Within r2SCAN, Sc at the Σ5 (001) twist grain boundary in bcc Mo (one solute atom per 0.99 nm²) (remark: not checked against measurements) is found to have a solute energy at the fracture surface, left in place after cleavage, relative to substitutional solution in bulk Mo (negative = segregates) of -1.46 eV.